DFT results

With rev-vdW-DF2, we obtain for CH3CH(CH3)OH* → CH3CH(CH3)O* + H* on Pt(111) a O-H distance in the transition state (breaking bond) of 1.68 Å, a magnitude of the transition state's imaginary frequency (rigid slab) of 366 cm-1, a net Bader charge on the adsorbate in the transition state of -0.10 e and a zero-point correction to the forward barrier of -0.20 eV.